We ran SCAN+rVV10 on Au1 Se2 Y1 in R-3m, no. 166 and found that its hole mass (harmonic mean over directions) is 0.409 m_e.
We ran r2SCAN on Be2 Cd1 S1 Te2 in C222, no. 21 and found that its hole mass (harmonic mean over directions) is 0.331 m_e.
We ran EAM (force field) on L12 PtPd3 in Pm-3m (remark: without LO-TO splitting) and found that its highest zone-center phonon frequency is 211 cm⁻¹.
We ran PBEsol on Cd1 Cu2 Ge1 Se3 Te1 in Cm, no. 8 (+1% uniaxial strain along [010], other dimensions held) and found that its energy relative to the unstrained cell is 0.730 meV/atom and its uniaxial stress, positive in tension is 0.963 GPa.